## volume self-diffusion in copper
RPBE results
remark: the same calculation in r2SCAN missed its lab check
migration barrier of the Cu vacancy: 0.69 eV
migration barrier of the Cu self-interstitial: 0.12 eV